ZnO, Cr substituting for Zn (Cr_Zn), charge +2, spin 1, about C3v symmetry, nucleus: Cr with 4 O at 1.78 to 1.79 Å, part of the defect and with the most spin | r2SCAN on HSE06 geometries (remark: transition-metal guests' couplings missed their lab check; the orbital term is left out, and may be large; in a test radical the isotropic part was over 25% off the all-electron value) | axial part (A∥ − A_iso)/2 of the ⁵³Cr hyperfine tensor -1.40 MHz